compound; symmetry; system; functional; calculated widest gap in the density of states around EF [eV]; calculated HOMO-LUMO gap [eV]
ordered Mg0.4Hg0.2Zn0.4Se; Cm, no. 8; neutral O_i, periodic cell with 30 atoms; HSE06; 1.553; 1.553
MgSeO3; Pnma, no. 62; S_O (site 2 of 2), sublattice concentration 1/24; HSE06; 4.846; 4.846